First-principles data

At the r²SCAN+rVV10+SOC level, neutral antisite rhodium on the germanium sublattice (Rh_Ge) in cubic RhPtGe [F-43m, No. 216] (pure-element reservoirs, 24-atom supercell) shows an E_form of 3.68 eV.

At the r²SCAN+SOC level, neutral antisite yttrium on the gallium sublattice (Y_Ga) in trigonal Y3CuGa2Al3 [P31m, No. 157] (pure-element reservoirs, 27-atom supercell) (remark: doubtful: it includes the strain energy of another functional's geometry) shows an E_form of 3.90 eV.

At the MS-B86bl level, a neutral vacancy on the lead sublattice (V_Pb) (site 2 of 4) in triclinic Pb4Cd3S5Te2 [P1, No. 1] (pure-element reservoirs, 28-atom supercell) (remark: doubtful: it includes the strain energy of another functional's geometry) shows an E_form of 1.32 eV.

At the r²SCAN+rVV10 level, a neutral vacancy on the iodine sublattice (V_I) in monoclinic K2TeBr4I2 [C2/m, No. 12] (pure-element reservoirs, 36-atom supercell) shows an E_form of 1.56 eV.

At the PBEsol+D3(BJ) level, a neutral vacancy on the gallium sublattice (V_Ga) (site 6 of 8) in monoclinic Ga8P3As5 [Cm, No. 8] (pure-element reservoirs, 32-atom supercell) (remark: doubtful: it includes the strain energy of another functional's geometry) shows an E_form of 3.22 eV.

At the LDA level, a neutral Cu vacancy (site 2 of 2) in Cu6InGa [P-6m2] (24-atom cell, from the pure elements) (remark: doubtful: it includes the strain energy of another functional's geometry) shows an E_form of 0.79 eV.

At the HSE06 level, a neutral vacancy on the magnesium sublattice (V_Mg) (11-fold site) in hexagonal BaMg6Ag4 [P-6m2, No. 187] (pure-element reservoirs, 33-atom supercell) (remark: doubtful: it includes the strain energy of another functional's geometry) shows an E_form of 1.16 eV.

According to vdW-DF-cx, neutral antisite antimony on the phosphorus sublattice (Sb_P) in orthorhombic Al5PSb4 [Imm2, No. 44] (pure-element reservoirs, 70-atom supercell) (remark: doubtful: it includes the strain energy of another functional's geometry) has an E_form of 0.77 eV.

At the r²SCAN+rVV10 level, a neutral Y vacancy in YZnGa2 [P4/mmm] (32-atom cell, from the pure elements) shows an E_form of 3.45 eV.

At the PBEsol level, neutral interstitial helium (He_i) in tetragonal MgRh4Al3 [P4/mmm, No. 123] (pure-element reservoirs, 32-atom supercell) shows an E_form of 4.93 eV.

At the MACE-MPA-0 (machine-learned potential) level, neutral antisite calcium on the barium sublattice (Ca_Ba) in orthorhombic BaCa2Au2 [Cmc21, No. 36] (pure-element reservoirs, 30-atom supercell) shows an E_form of 0.12 eV.

According to BEEF-vdW, a neutral vacancy on the indium sublattice (V_In) in tetragonal BaIn2Sb [P4mm, No. 99] (pure-element reservoirs, 32-atom supercell) (remark: doubtful: it includes the strain energy of another functional's geometry) has an E_form of 0.34 eV.